Yb2FeS4 (space group I41/amd), Cu substituting for Fe, 1 in 4 / PBEsol / highest spin moment of any atom: 3.255 μB
InYAl$_{2}$N$_{4}$ (space group P3m1, no. 156), neutral vacant Y site, 32-atom supercell, +3% in-plane biaxial strain, (0001)-oriented in the ordered crystal's frame / r²SCANh (remark: doubtful) / computed widest DOS gap near the Fermi level E$_{F}$: 0.725 eV / computed ε(lowest unoccupied) − ε(highest occupied): 0.725 eV / net spin magnetisation per cell: 3 μB
scheelite-type SrMoO4 (space group I41/a), Er substituting for Mo, 1 in 4 / PBEsol / net spin magnetisation per cell: 6 μB / highest spin moment of any atom: 3.146 μB
TaPd (space group P4/nmm, no. 129), Cd-for-Pd substitution, site fraction 1/16 / r²SCAN+rVV10 / electronic density of states near the Fermi level (within about 0.4 eV): 0.619 states/eV per atom